First-principles data

With HSE, we obtain for a P-for-In substitution in ZnInGaO4 (R3m) a P–O nearest-neighbour bond length for charge +2 of 1.77 Å and a displacement of P from the lattice site in charge state +2 of 0.01 Å. With rev-vdW-DF2, we obtain for an ordered monolayer of the alkyne C10H18 (R-C≡CH → RCC* + ½ H2, R = octyl) on bare Mo(110) surface (Γ = 4.09 molecules nm⁻², 2/cell) a tail gauche bond count of 0 per cell, an average number of bonds anchoring the adsorbate to the surface of 6 per molecule and a mean d(C_mol–Mo_surf) of 2.22 Å. With rev-vdW-DF2//r²SCAN+rVV10, we obtain for the etch step *Al + *OH + HF(g) + HF(g) → *Al-F + HF(g) + H2O(g) (HF turning OH into H2O, with a second HF as the proton's relay) on OH/H2O-terminated AlN(0001) (3:1 ratio, all topmost Al sites occupied) (simulation cell of 1.00 nm²) (remark: not checked against measurements; the polar slab has an unscreened field; the surface is metastable, as it has a lower form) a reaction energy ΔE at the most favourable site found (isolated reactants to isolated products) of -0.49 eV. Calculations on an isolated pair of neutral He and Cr atoms (lowest electronic state found, spin-unrestricted) with scalar-relativistic r²SCAN yield a N↑ − N↓ at 1.3 Å separation of 6, a N↑ − N↓ at 1.4 Å separation of 6, a N↑ − N↓ at 1.5 Å separation of 6, a N↑ − N↓ at 1.6 Å separation of 6, a N↑ − N↓ at 1.8 Å separation of 6 and a N↑ − N↓ at 2 Å separation of 6. Calculations on an O atom (bonded to 3 In and 1 Zn; to 2 In and 2 Zn without the defect; 2.35 Å from the defect) at an O vacancy (charge +2; the missing O was bonded to 4 In; nearest metals In at 2.4 Å, In at 2.4 Å, In at 2.5 Å, In at 2.7 Å and Zn at 3.0 Å) in amorphous InZnO_x (In/Zn = 1/2) with HSE06 on r²SCAN geometries (remark: such values missed their lab check; a learned potential made the glass; the structure isn't a minimum in HSE06; the sign means little, as η is near 1) yield a nuclear quadrupole coupling constant C_Q of ¹⁷O of -3.62 MHz. Calculations on the reactant complex of the gas-phase reaction Si(OCH3)3(CH2CH2CH3) + Si(OH)(OSiH3)3 → Si(OCH3)2(CH2CH2CH3)(OSi(OSiH3)3) + CH3OH (singlet; second reactant: a molecular model of a lone silanol; surface modeled: silica) with PW6B95-D3(BJ)//ωB97X-D3(BJ) (remark: not checked against measurements) yield a relative enthalpy at 298 K (vs. separated reactants) of -55.5 kJ mol⁻¹. With r²SCAN+rVV10, we obtain for SrHfO3 crystallized in a perovskite lattice (pseudomorphic (110) layer, equibiaxial strain 0%, crystal symmetry P-1) (remark: not checked against measurements) an elastic strain energy relative to the stress-free state of 0.2 meV per formula unit and a mean of the two in-plane principal stresses (tension taken as positive) of -0.1 GPa. Calculations on the etch step CH3F(g) → CH3 (on 1 O) + F (on 1 Zr) (CH3F breaking its C-F bond) on bare (-111) surface of monoclinic ZrO2 (surface area of 1.33 nm² per cell) with ωB97M-V//r²SCAN+rVV10 (remark: not checked against measurements) yield a ΔE_ads before reaction (negative if bound) of -0.76 eV and a ΔE_rxn (separated reactants → product) of -2.01 eV. Calculations on CH2 at an selenium site in freestanding monolayer 2H-WSe2 with HSE (remark: such values missed their lab check) yield a (0/-1) level relative to the valence band maximum of 2.21 eV, a (0/-1) level's depth below the conduction band minimum of -0.14 eV and a defect level ε(0/-1) with respect to the vacuum level of -3.26 eV. With PBEsol on rescaled r²SCAN geometries, we obtain for a free-standing 0.69 nm thick (111) film of Al (Fm-3m) (3 atomic layers) (remark: this method missed its lab check on elements' work functions) a work function of 3.91 eV. Calculations on gaseous PO2Br (name: bromodioxophosphorus) with ωB97X-D3(BJ) yield a Hirshfeld atomic charge of P of 0.56 e, a q_Hirshfeld per O atom of -0.31 e and a Hirshfeld atomic charge of Br of 0.07 e. With r²SCAN, we obtain for 4H-SiC (P63mc) with As on 0.781% of the C sites (3.8×10²⁰ cm⁻³) (periodic array of neutral dopants, site beside 4 Si (hexagonal), at the undoped r2SCAN lattice, site symmetry 3m, no spin-orbit coupling) (remark: the same calculation in HSE06 missed its lab check; another form is close in energy, and other methods may prefer it) an optical mass for the same number of electrons added to the frozen bands of the undoped host of 0.407 m0 and an unscreened ħω_p (undoped host, rigid bands, same electron concentration) of 1.13 eV. With ωB97X-D3(BJ), we obtain for gaseous ZrCl2(NH2)⁻ (singlet, anion of: amidodichlorozirconium) a center–ligand internuclear distance R(Zr–Cl) of 2.420 Å, a Zr–N separation of 2.053 Å, an angle between two Zr–Cl bonds of 125 degrees and a Cl–Zr–N angle of 117 degrees. With r²SCAN+rVV10, we obtain for the band of the Si-H stretch of SiH bonded to two Si and Sn (one mode per cell) at the reacting site after the step SiH4(g) → SiH3* + H* (at the two atoms of one dimer (bare Si and bare Sn)) on Si(001)-2×1 surface without adsorbates (in-plane cell area of 2.4 nm²) (remark: not checked against measurements; this method's intensities are noisy on Si and Ge, and weak ones by twofold or more; the product may have lower forms) an IR intensity per cell with the field normal to the surface of 8.2 km/mol. Calculations on a Hg-for-Si substitution in alpha-quartz SiO2 (total magnetic moment 1 μB for q = +1 and 0 μB for q = 0) with HSE (remark: it has rearranged away from the named sites; the same atoms are lower as another defect; such values missed their lab check) yield a structural relaxation energy of the q = +1 state from the atomic positions of the q = 0 state of 0.83 eV, a Huang–Rhys factor S for relaxation in charge state +1 from the geometry of charge state 0 of 21, an effective phonon energy ħΩ in charge state +1, along the +1/0 configuration coordinate of 27 meV, a structural relaxation energy of the q = 0 state from the atomic positions of the q = +1 state of 1.06 eV, a Huang–Rhys factor S for relaxation in charge state 0 from the geometry of charge state +1 of 25 and an effective phonon energy ħΩ in charge state 0, along the +1/0 configuration coordinate of 33 meV. Calculations on the reaction AlH(CH3)2Cl* → Al(CH3)2Cl* + H* on Al/Rh-terminated RhAl(110) with harmonic transition-state theory on rev-vdW-DF2 (remark: this method missed its lab check on barriers; a bond is so stretched that an adsorbate may be little more than its pieces) yield a decadic logarithm of the forward rate coefficient in s⁻¹ at 200 °C of 12.8, a decadic logarithm of the forward rate coefficient in s⁻¹ at 300 °C of 12.8 and a decadic logarithm of the forward rate coefficient in s⁻¹ at 400 °C of 12.8.